First-principles data

Crystal & Space group & System & Theory & Result \\
\hline
24R-SiC & R3m & Cu substituting for Si (site 5 of 8), 3.12% Cu & DFT-PBEsol & highest spin magnetic moment among all atomic sites 0.204 μ_B \\
Ti3TlC & Pm-3m & - & MACE-MPA-0 (machine-learned potential) & bulk modulus B 129 GPa \\
Pd$_{2}$In & C2/m & neutral boron in an interstitial position, 36-atom supercell & DFT-PBEsol & density of states within about 0.4 eV of the Fermi energy 0.343 states/eV per atom \\
Ca$_{6}$SnSiNF & F$\bar{4}$3m & - & DFT (LDA) & bulk modulus B 58 GPa \\